First-principles data

Task: estimate the WC result for CsTl2H3F6 (C2/m).
Answer: formation energy -2.0 eV/atom

Q: What does DFT (r2SCAN) give for ScPtNiGa (P-6m2)?
A: The lattice constant a is 4.163 Å, the lattice constant c is 8.385 Å, the density is 9.721 g/cm³, the mean distance to the nearest neighbour is 2.568 Å and the shortest distance between two atoms is 2.480 Å.